Computed values

| Compound | Case | Theory | Density of states within about 0.2 eV of the Fermi level [states/eV per atom] | Spin polarisation near the Fermi level [%] | Largest spin moment on one atom [μB] |
|---|---|---|---|---|---|
| Ga1 N1 Ti2 | slab cut parallel to the (11-20) plane, about 9 Å thick (on the ordered crystal's own axes), with Zr for the outermost Ti | r²SCAN | 0.501 | 6.20 | 0.099 |